CuInC2O6 (R-3) | MACE-MPA-0 (machine-learned potential) | formation energy -1.4 eV per atom
SrCaTi2O6 (P4mm), at the lattice parameters of SrPbTi2O6 | DFT (PBEsol) | lowest optical phonon at the zone centre (negative if imaginary) -57.84 cm⁻¹ | mean electronic relative permittivity 5.904 | long-wavelength refractive index (mean over directions) 2.430 | birefringence (extraordinary less ordinary index) -0.105